MgGe(OH)6 (space group P-1) was studied in HSE06+D3, where its theoretical band gap equals 6.8 eV.